DFT results

cubic yttrium oxide, calcium-hafnium pair (Ca_{Y}–Hf_{Y}), minimum-energy configuration at every charge state by HSE06 hybrid DFT (remark: not checked against measurements) -> ΔV_rel (q = +1, E_F = E_V) -4.4 Å3, Ω_rel for q = +1 with E_F at the conduction-band minimum 0.2 Å3
hydroxylated monoclinic HfO2(001), with 7.6 bridging OH per nm², then modified (added HCl: 0.9 per nm²), recoil ejection of Cl from the surface, outermost Cl atom with 1 Cl-Hf bond to the surface, 6.365 eV recoil along the outward surface normal, 1.06 nm² cell, 0 K, single trajectory by r2SCAN molecular dynamics -> peak retarding force on the recoiling chlorine atom 1.57 eV/Å, vertical distance risen by Cl at the point of strongest force 0.76 Å, polar emission angle as the Cl comes clear of the surface 3 degrees, E_∥ of Cl as it clears the surface 0.01 eV, lattice kinetic energy as the departing Cl atom clears the slab 0.13 eV, maximum slab-atom displacement d_max as the Cl clears the surface 0.68 Å